DFT results

Formula; Theory; r_Br–H (broken bond, product geometry) [Å]; MBO(Br···H) for the cleaved bond in the product; r_Rh–Br (new bond, product geometry) [Å]; BO_Mayer(Rh–Br) of the new bond in the product; r_Rh–H (new bond, product geometry) [Å]; BO_Mayer(Rh–H) of the new bond in the product
gas-phase oxidative addition Rh(MeCp) + HBr → RhH(MeCp)Br; ωB97X-D3(BJ); 2.76; 0.03; 2.38; 0.88; 1.56; 0.90